MACE-MPA-0 (machine-learned potential) run on indium gallium phosphide (In3GaP4) (Amm2), ordered C2 structure finished: energy relative to the Amm2 order = -0.001 meV/atom
r2SCAN run on In3AlP2N2 (Ima2) finished: energy relative to the Amm2 order = -42.76 meV/atom
PBE run on strontium scandium niobium oxide (Sr2ScNbO6) (P4/mmm) (remark: doubtful: it includes the strain energy of another functional's geometry) finished: energy relative to the Amm2 order = 4.809 meV/atom
PBE run on scandium indium nitride (ScInN2) (Cmmm) finished: energy relative to the Amm2 order = 6.956 meV/atom